* Ca(SH)Br [P6$_3$mc, hexagonal]: G0W0 from r2SCAN, before the exciton one-shot GW bandgap before subtracting the exciton binding energy 6.75 eV
* MgP2H4 [P-4m2]: G0W0 from r2SCAN, before the exciton one-shot GW bandgap before subtracting the exciton binding energy 5.46 eV